First-principles data

DD-PBE0 on HSE06 geometries predicts that an Al vacancy (V_Al) in θ-alumina (C2/m, #12) (charge -1, spin 1, on the Al site with 4 O at a mean 1.77 Å, about C2h symmetry, nucleus: Al with 6 O at 1.85 to 2.02 Å, 1.89 Å from the atom with the most spin, mean of 4 alike) has a quadrupole coupling eQVzz/h of ²⁷Al of 3.45 MHz and a net spin on the atom (in its Voronoi cell) of -0.005 electrons.

PBEsol on HSE06 geometries predicts that N on the Al site (N_Al) in wurtzite aluminum nitride (P6_3mc, #186) (charge -3, spin 1/2, about C1 symmetry, nucleus: Al with 4 N at 1.81 to 1.90 Å, 2.33 Å from the atom with the most spin) has a quadrupole coupling eQVzz/h of ²⁷Al of -7.21 MHz and a net spin on the atom (in its Voronoi cell) of 0.009 electrons.